Simulation summary

We ran r2SCAN on Zr₄CoAg [P4/mcc, no. 124] and found that its mean atomic volume is 19.9 Å³ per atom.
When Al15C8SbS8 [P1] (no spin) is calculated with r²SCANh, the mean atomic volume is 15.5 Å³ per atom.